Within LAK on r2SCAN geometries, a Zn atom (bonded to 4 O at 1.89 to 1.99 Å) in low-density a-InGaZnO4 model with ρ = 5.53 g·cm⁻³ (pristine, quenched model 6) (remark: such values missed their lab check; a learned potential made the glass) is found to have a C_Q (e²qQ/h) of ⁶⁷Zn of 31.5 MHz.